DFT results

* 4H-silicon carbide (P63mc, hexagonal), tellurium-on-carbon substitution, 4H polytype, quasi-cubic (k) C site, charge +2, no free-carrier scattering, 1e20 defects/cm³, averaged over directions: HSE06 (partly with r2SCAN force constants) + T-matrix and Boltzmann transport (remark: the same calculation in r2SCAN missed its lab check on dopants that give free carriers; the defect's scattering is probably a little low; from a small supercell, whose images affect the defect strongly) relative reduction in κph (300 K) 69 %, defect contribution to the thermal resistivity at 300 K 4.8 m K/kW
* wurtzite AlN (P63mc), O on N's site next to a vacancy of Al, charge +1, spin 3/2, about Cs symmetry, nucleus: Al with 4 N at 1.87 to 1.89 Å, 1.89 Å from the atom with the most spin: DD-PBE0 on HSE06 geometries (remark: a state with opposed spins is lower; the ground state is unsure) ²⁷Al quadrupolar coupling constant 4.04 MHz, net spin within the atom's Voronoi cell 0.000 electrons